Simulation summary

Cd2 O7 Os2 [Fd-3m] | r2SCAN | rms vibrational amplitude of cadmium along a single axis at T = 0 K: 0.040 Å | rms vibrational amplitude of osmium along a single axis at T = 0 K: 0.025 Å | rms vibrational amplitude of oxygen along a single axis at T = 0 K: 0.057 Å
Hf1 La1 O6 Sb1 [P-31c] | r2SCAN | rms vibrational amplitude of lanthanum along a single axis at T = 0 K: 0.035 Å | rms vibrational amplitude of hafnium along a single axis at T = 0 K: 0.030 Å | rms vibrational amplitude of antimony along a single axis at T = 0 K: 0.030 Å | rms vibrational amplitude of oxygen along a single axis at T = 0 K: 0.056 Å
In4AsP3 [Amm2] | r2SCAN+rVV10 | rms vibrational amplitude of indium along a single axis at T = 0 K: 0.041 Å | rms vibrational amplitude of arsenic along a single axis at T = 0 K: 0.042 Å | rms vibrational amplitude of phosphorus along a single axis at T = 0 K: 0.049 Å
O2 V1 [C2/m] | r2SCAN+U | rms vibrational amplitude of vanadium along a single axis at T = 0 K: 0.037 Å | rms vibrational amplitude of oxygen along a single axis at T = 0 K: 0.055 Å
La2 O6 Se1 [C2/c] | r2SCAN | rms vibrational amplitude of lanthanum along a single axis at T = 0 K: 0.033 Å | rms vibrational amplitude of selenium along a single axis at T = 0 K: 0.036 Å | rms vibrational amplitude of oxygen along a single axis at T = 0 K: 0.061 Å
Ca3 S1 Te2 [P-3m1] | r2SCAN+rVV10 | rms vibrational amplitude of calcium along a single axis at T = 0 K: 0.053 Å | rms vibrational amplitude of tellurium along a single axis at T = 0 K: 0.039 Å | rms vibrational amplitude of sulfur along a single axis at T = 0 K: 0.055 Å
Sr4Al6O12Se [I-43m] | r2SCAN | rms vibrational amplitude of strontium along a single axis at T = 0 K: 0.045 Å | rms vibrational amplitude of aluminum along a single axis at T = 0 K: 0.044 Å | rms vibrational amplitude of oxygen along a single axis at T = 0 K: 0.062 Å | rms vibrational amplitude of selenium along a single axis at T = 0 K: 0.050 Å
cubic antiperovskite Ca$_3$BiN | r2SCAN | rms vibrational amplitude of calcium along a single axis at T = 0 K: 0.052 Å | rms vibrational amplitude of bismuth along a single axis at T = 0 K: 0.034 Å | rms vibrational amplitude of nitrogen along a single axis at T = 0 K: 0.060 Å
FeSi-type PdAl | r2SCAN | rms vibrational amplitude of palladium along a single axis at T = 0 K: 0.035 Å | rms vibrational amplitude of aluminum along a single axis at T = 0 K: 0.050 Å
Ag2 F5 Pd1 [C2/c] | r2SCAN | rms vibrational amplitude of silver along a single axis at T = 0 K: 0.048 Å | rms vibrational amplitude of palladium along a single axis at T = 0 K: 0.037 Å | rms vibrational amplitude of fluorine along a single axis at T = 0 K: 0.072 Å
Cu1 O6 Pt1 Te1 [C2/c] | r2SCAN | rms vibrational amplitude of copper along a single axis at T = 0 K: 0.043 Å | rms vibrational amplitude of platinum along a single axis at T = 0 K: 0.026 Å | rms vibrational amplitude of tellurium along a single axis at T = 0 K: 0.028 Å | rms vibrational amplitude of oxygen along a single axis at T = 0 K: 0.052 Å
Co4 Ni1 [I4/m] | r2SCAN | rms vibrational amplitude of cobalt along a single axis at T = 0 K: 0.040 Å | rms vibrational amplitude of nickel along a single axis at T = 0 K: 0.040 Å
SrB4S7 [Pmn21] | r2SCAN | rms vibrational amplitude of strontium along a single axis at T = 0 K: 0.049 Å | rms vibrational amplitude of boron along a single axis at T = 0 K: 0.057 Å | rms vibrational amplitude of sulfur along a single axis at T = 0 K: 0.047 Å
La1 P3 Si1 [P2$_1$/c] | r2SCAN | rms vibrational amplitude of lanthanum along a single axis at T = 0 K: 0.037 Å | rms vibrational amplitude of silicon along a single axis at T = 0 K: 0.049 Å | rms vibrational amplitude of phosphorus along a single axis at T = 0 K: 0.051 Å
LiHoGe [P-62m] | r2SCAN | rms vibrational amplitude of lithium along a single axis at T = 0 K: 0.084 Å | rms vibrational amplitude of holmium along a single axis at T = 0 K: 0.034 Å | rms vibrational amplitude of germanium along a single axis at T = 0 K: 0.041 Å
Mn2 P2 Sr1 [I4/mmm] | r2SCAN | rms vibrational amplitude of strontium along a single axis at T = 0 K: 0.048 Å | rms vibrational amplitude of manganese along a single axis at T = 0 K: 0.045 Å | rms vibrational amplitude of phosphorus along a single axis at T = 0 K: 0.051 Å
Li2 O3 Ta1 [Fddd] | r2SCAN | rms vibrational amplitude of lithium along a single axis at T = 0 K: 0.095 Å | rms vibrational amplitude of tantalum along a single axis at T = 0 K: 0.027 Å | rms vibrational amplitude of oxygen along a single axis at T = 0 K: 0.054 Å
Sc2 Se3 [R-3m] | r2SCAN+rVV10 | rms vibrational amplitude of scandium along a single axis at T = 0 K: 0.048 Å | rms vibrational amplitude of selenium along a single axis at T = 0 K: 0.043 Å
Mg1 O6 V2 [C2/m] | r2SCAN | rms vibrational amplitude of magnesium along a single axis at T = 0 K: 0.057 Å | rms vibrational amplitude of vanadium along a single axis at T = 0 K: 0.038 Å | rms vibrational amplitude of oxygen along a single axis at T = 0 K: 0.062 Å
YCuS2 [P2/m] | r2SCAN | rms vibrational amplitude of yttrium along a single axis at T = 0 K: 0.039 Å | rms vibrational amplitude of copper along a single axis at T = 0 K: 0.053 Å | rms vibrational amplitude of sulfur along a single axis at T = 0 K: 0.050 Å
Ba1 Cu1 Se3 Y1 [Cmcm] | r2SCAN+rVV10 | rms vibrational amplitude of barium along a single axis at T = 0 K: 0.041 Å | rms vibrational amplitude of yttrium along a single axis at T = 0 K: 0.040 Å | rms vibrational amplitude of copper along a single axis at T = 0 K: 0.053 Å | rms vibrational amplitude of selenium along a single axis at T = 0 K: 0.042 Å
tetragonal Ba$_2$YCu$_3$O$_6$ | r2SCAN | rms vibrational amplitude of barium along a single axis at T = 0 K: 0.037 Å | rms vibrational amplitude of yttrium along a single axis at T = 0 K: 0.036 Å | rms vibrational amplitude of copper along a single axis at T = 0 K: 0.043 Å | rms vibrational amplitude of oxygen along a single axis at T = 0 K: 0.061 Å
krausite (KFe(SO$_4$)$_2$·H$_2$O) | r2SCAN+U | rms vibrational amplitude of potassium along a single axis at T = 0 K: 0.065 Å | rms vibrational amplitude of iron along a single axis at T = 0 K: 0.043 Å | rms vibrational amplitude of hydrogen along a single axis at T = 0 K: 0.159 Å | rms vibrational amplitude of sulfur along a single axis at T = 0 K: 0.044 Å | rms vibrational amplitude of oxygen along a single axis at T = 0 K: 0.067 Å
Ag1 As1 Ca1 O4 [Cmcm] | r2SCAN | rms vibrational amplitude of silver along a single axis at T = 0 K: 0.050 Å | rms vibrational amplitude of calcium along a single axis at T = 0 K: 0.049 Å | rms vibrational amplitude of arsenic along a single axis at T = 0 K: 0.036 Å | rms vibrational amplitude of oxygen along a single axis at T = 0 K: 0.062 Å
Heusler YPd$_2$Sn | r2SCAN | rms vibrational amplitude of yttrium along a single axis at T = 0 K: 0.041 Å | rms vibrational amplitude of palladium along a single axis at T = 0 K: 0.052 Å | rms vibrational amplitude of tin along a single axis at T = 0 K: 0.038 Å
Ag2 As2 Ba1 Ca1 [P-3m1] | r2SCAN+rVV10 | rms vibrational amplitude of barium along a single axis at T = 0 K: 0.040 Å | rms vibrational amplitude of calcium along a single axis at T = 0 K: 0.055 Å | rms vibrational amplitude of silver along a single axis at T = 0 K: 0.046 Å | rms vibrational amplitude of arsenic along a single axis at T = 0 K: 0.046 Å
rock-salt AgBr | r2SCAN | rms vibrational amplitude of silver along a single axis at T = 0 K: 0.055 Å | rms vibrational amplitude of bromine along a single axis at T = 0 K: 0.055 Å
ZrGeO4 [I41/amd] | r2SCAN | rms vibrational amplitude of zirconium along a single axis at T = 0 K: 0.031 Å | rms vibrational amplitude of germanium along a single axis at T = 0 K: 0.033 Å | rms vibrational amplitude of oxygen along a single axis at T = 0 K: 0.056 Å
Co1 Ga2 S4 [I-42m] | r2SCAN | rms vibrational amplitude of cobalt along a single axis at T = 0 K: 0.046 Å | rms vibrational amplitude of gallium along a single axis at T = 0 K: 0.043 Å | rms vibrational amplitude of sulfur along a single axis at T = 0 K: 0.051 Å
Cd2 Cu1 In1 S4 [I-42m] | r2SCAN | rms vibrational amplitude of copper along a single axis at T = 0 K: 0.056 Å | rms vibrational amplitude of cadmium along a single axis at T = 0 K: 0.046 Å | rms vibrational amplitude of indium along a single axis at T = 0 K: 0.042 Å | rms vibrational amplitude of sulfur along a single axis at T = 0 K: 0.052 Å
pyrite-type CdS$_2$ | r2SCAN | rms vibrational amplitude of cadmium along a single axis at T = 0 K: 0.045 Å | rms vibrational amplitude of sulfur along a single axis at T = 0 K: 0.053 Å
Cd1 I6 In4 [P4/mnc] | r2SCAN+rVV10 | rms vibrational amplitude of cadmium along a single axis at T = 0 K: 0.050 Å | rms vibrational amplitude of indium along a single axis at T = 0 K: 0.062 Å | rms vibrational amplitude of iodine along a single axis at T = 0 K: 0.048 Å